compound & space group & system & theory & remark & result \\
\hline
AlN(0001), with three F for every four top Al atoms & - & surface Al atom (bonded to 3 N, and to N of the adsorbate; 1.8 Å below the adsorbate-free surface's top heavy atom) beside intact adsorbed NH3, coverage 1.00 per nm² & HSE06 ΔSCF on r2SCAN+rVV10 geometries & its lab check passed, but had no case like this; the slab has an unscreened polarization field; the slab's own field lowers the top's lines by roughly 0.55 eV against the substrate's; a bond of the surface opens & E$_B$(Al 2p3/2) − E$_B$(substrate Al 2p3/2) 0.03 eV \\
ruthenium & #194 & randomly placed As atoms on Ru sites, 3.1 per 100 lattice sites & r2SCAN on PBEsol geometries & - & approx. Ru share of PDOS(E$_F$) 99 %; approx. As share of PDOS(E$_F$) 1 % \\
amorphous ternary oxide containing indium and gallium in a mole ratio of 3 to 1 & - & In atom (bonded to 6 O; 3.95 Å from the defect) at an O vacancy (charge +2; the missing O was bonded to 2 In and 2 Ga; nearest metals Ga at 2.0 Å, Ga at 2.1 Å, In at 2.6 Å, In at 2.7 Å and In at 3.6 Å) & LAK on r2SCAN geometries & such values missed their lab check, which had only other elements; a learned potential made the glass & ¹¹⁵In quadrupolar coupling constant C_Q 210 MHz \\
bilayer of PtSSe (S-Pt-Se from the bottom) on PtSSe (Se-Pt-S from the bottom) in AcB BaC stacking & - & sites lettered from the bottom, anions in capitals & DFT (LDA) & not checked against measurements & ΔE relative to AcB CbA stacking 74.59 meV per unit cell; interlayer distance between facing atomic planes 3.532 Å \\
niobium nitride & #187 & O interstitial migration, in the fastest direction, along [001] & PBEsol + harmonic transition-state theory on rescaled r2SCAN geometries and vibrations & not checked against measurements; a lower path may have been missed; most of the impurity would be trapped at vacancies, so a measured diffusivity would be lower & log10 of the diffusion coefficient in m²/s at 100 °C -44.2; log10 of the diffusion coefficient in m²/s at 400 °C -27.1; log10 of the diffusion coefficient in m²/s at 800 °C -19.2; Arrhenius activation energy E$_a$ of diffusion at 400 °C 2.83 eV; log₁₀ of the diffusivity prefactor in m²/s at 400 °C -5.9 \\
OH-terminated amorphous SiO$_2$ (4.1 OH nm⁻²) & - & band of the symmetric Si-Cl stretch of Cl bonded to Si (one mode per cell) at the reacting site after the step O-H* + SiHCl3 → O-SiHCl2* + HCl, 1.5 nm² cell & DFT-PBEsol & not checked against measurements; one small patch, and a learned potential made the glass; the product may have lower forms; less sure, as it couples to atoms that were held & IR band intensity per simulation cell (electric field along the surface normal) 0.0 km/mol \\
beta-Ga2O3 & C2/m & vanadium (V, which isn't a vacancy) on Ga's site, on the Ga site with 4 O neighbours at a mean 1.84 Å, net spin 0 μB at charge +2 and 1 μB at charge +1, in a metastable form at charge +1 & DD-r2SCAN & such values missed their lab check & reorganisation energy λ for q = +2, starting at the q = +1 equilibrium geometry 1.36 eV; Huang–Rhys factor for lattice relaxation after the charge-state change +1 → +2, evaluated in charge state +2 26; accepting-mode phonon energy ħΩ for charge state +2, along the +2/+1 configuration coordinate 47 meV; reorganisation energy λ for q = +1, starting at the q = +2 equilibrium geometry 1.42 eV; Huang–Rhys factor for lattice relaxation after the charge-state change +2 → +1, evaluated in charge state +1 27; accepting-mode phonon energy ħΩ for charge state +1, along the +2/+1 configuration coordinate 47 meV \\
4H-silicon carbide & - & Cl atom occupying a C lattice site, 4H polytype, hexagonal (h) C site, charge -1, no free-carrier scattering, 1e20 defects/cm³ & HSE06 (partly with r2SCAN force constants) + T-matrix and Boltzmann transport & the same calculation in r2SCAN missed its lab check on dopants that give free carriers; the defect's scattering is probably a little low; from a small supercell, whose images affect the defect strongly & average phonon-defect scattering rate at 2 THz 0.19 ns⁻¹; average phonon-defect scattering rate at 3 THz 1.3 ns⁻¹; average phonon-defect scattering rate at 4 THz 5.6 ns⁻¹; average phonon-defect scattering rate at 6 THz 120 ns⁻¹; average phonon-defect scattering rate at 8 THz 180 ns⁻¹; average phonon-defect scattering rate at 12 THz 140 ns⁻¹ \\